Simulation summary

Task: estimate the r2SCAN result for YZrIr2Al in I-4m2 (-1.2% uniaxial strain along [001]).
Answer: average lateral strain 0.504 %

Q: What does r2SCAN give for ZrNbC₂ in R3̄m?
A: The formation energy per atom is -0.91 eV atom⁻¹.

Task: estimate the HSE06 result for HfNi₃Zn₄ in I4/mmm (fixed HfTi₃Zn₄ cell) (remark: doubtful; without LO-TO splitting).
Answer: ω_max(Γ) 209 1/cm

Task: estimate the PET-OMat-S (machine-learned potential) result for Pd₄Au₄Ge in I4/mmm.
Answer: mean atomic volume 16.6 Å3/atom

Task: estimate the LDA result for CuZn₃Te₄ in P4̄3m (+2% equibiaxial strain in (110)).
Answer: mean atomic volume 26.9 Å3/atom

Q: What does HSE06 give for AlBNP in P3m1 (at 20 GPa)?
A: The calculated VBM–CBM gap is 1.78 eV.

Task: estimate the HSE03+SOC result for Cs2KRbS2 in P-4m2 (remark: without LO-TO splitting).
Answer: ω_max(Γ) 176 1/cm

Task: estimate the r2SCAN result for Ta₃Mo₂Rh in P4/mmm.
Answer: D(E) averaged from about 0.2 eV below to about 0.2 eV above E_F 0.613 states/eV per atom, Drude plasma energy ħω_p averaged over directions 4.227 eV, Drude plasma frequency for light polarized in the basal plane 4.543 eV, unscreened plasma frequency along c 3.510 eV, direction-averaged ρλ 13.36 10⁻¹⁶ Ω m² and basal-plane ρλ 11.57 10⁻¹⁶ Ω m²

Task: estimate the BEEF-vdW result for Hf₂Se₄IBr₃ in P1.
Answer: ΔH_mix relative to HfSe₂I₂ (C2/m) and HfSe₂Br₂ (C2/m) 4.362 meV per atom

Task: estimate the PBEsol result for Zr₂InN in P6₃/mmc (+1.5% equibiaxial strain in (0001)).
Answer: lowest q = 0 optical phonon frequency ν_opt (minus sign if imaginary) 66.65 1/cm

Q: What does EAM (force field) give for Ti₅MoCo₄ in P4/mmm?
A: The lowest q = 0 optical phonon frequency ν_opt (minus sign if imaginary) is 75.64 1/cm.

Task: estimate the LDA result for HfZr3P4 in Pm-3m.
Answer: mean atomic volume 17.5 Å3/atom

Task: estimate the vdW-DF result for Cu3Au-type Mg₃In.
Answer: mean atomic volume 23.8 Å3/atom

Q: What does r2SCAN give for NiAs-type ScTe (uniaxial [112̄0] strain of +3%, laterally clamped)?
A: The lowest q = 0 optical phonon frequency ν_opt (minus sign if imaginary) is 113.6 1/cm.

Q: What does r2SCAN give for In₂AlGaTe₄ in Cm?
A: The calculated VBM–CBM gap is 0.71 eV.

Task: estimate the MN15 result for Mg₂SSe in P3m1.
Answer: calculated lowest direct bandgap 5.057 eV

Task: estimate the r2SCAN result for BaAl in I4/mmm.
Answer: lattice parameter a 7.642 Å, lattice constant c 9.447 Å, crystallographic density D_x 3.957 g/cm³ and average nearest-neighbor distance 3.123 Å
As measured, BaAl (phase not stated) has a density of 3.924 g/cm³ (X-ray density).

Task: estimate the PET-OMat-S (machine-learned potential) result for RbAlSe₂ in R3̄m.
Answer: mean atomic volume 25.9 Å3/atom

Q: What does r2SCAN give for BaCa in Fd3̄m (fixed BaSr cell)?
A: The average nearest-neighbor distance is 4.274 Å and the mean distance between the calcium site and the 8 closest atoms is 4.274 Å.

Q: What does rev-vdW-DF2 give for TiWVC₃ in P3m1 (+1% equibiaxial strain in (101̄0))?
A: The D(E) averaged from about 0.2 eV below to about 0.2 eV above E_F is 0.489 states/eV per atom.

Q: What does PBEsol give for Ta₂TiMoP₄ in Pmm2?
A: The elastic Debye temperature θ_D is 508.4 K.

Task: estimate the PET-OMAD-S (machine-learned potential) result for ScInN₂ in I4₁/amd.
Answer: c44 130.9 GPa, Poisson's ratio (Hill) 0.247, longitudinal sound velocity v_l (polycrystalline) 7.032 km/s, polycrystalline transverse sound velocity 4.074 km/s and elastic Debye temperature θ_D 589.6 K

Q: What does PBEsol give for 2H-YCuO2 in P63/mmc (-0.5% biaxial strain in the (0001) plane)?
A: The calculated VBM–CBM gap is 2.67 eV.
In the lab, unstrained YCuO2 (phase not stated) shows an optical gap of 3.5 eV.

Task: estimate the PET-OMAD-S (machine-learned potential) result for Ta₂Hf₃VC₃ in P3m1.
Answer: lowest q = 0 optical phonon frequency ν_opt (minus sign if imaginary) 44.39 1/cm

Task: estimate the HISS+SOC result for CuIn₄AlS₈ in P4̄2m.
Answer: average electron effective mass 0.24 m_e

Q: What does r2SCAN give for Cs₂SrMgI₂Br₄ in I4/mmm?
A: The formation energy per atom is -2.06 eV atom⁻¹.

Q: What does PBEsol give for CuInSnTe₄ in I4̄ (remark: doubtful: the gap is so narrow that the bands may be crossed or inverted)?
A: The calculated VBM–CBM gap is 0.05 eV.

Q: What does HSE06+D3 give for LuSbI₆ in C2 (remark: without LO-TO splitting)?
A: The ω_max(Γ) is 163 1/cm.

Q: What does r²SCAN+SOC give for SrIn₂ in I4₁/amd?
A: The D(E) averaged from about 0.2 eV below to about 0.2 eV above E_F is 0.540 states/eV per atom.

Task: estimate the DD-r²SCANH result for RbCl₃ in R3̄m.
Answer: calculated VBM–CBM gap 6.36 eV

Task: estimate the LDA result for L12 PdCu₃ (remark: without LO-TO splitting).
Answer: ω_max(Γ) 259 1/cm

Task: estimate the r2SCAN result for Mg₂SnSiP₄ in I4̄.
Answer: lowest q = 0 optical phonon frequency ν_opt (minus sign if imaginary) 110.4 1/cm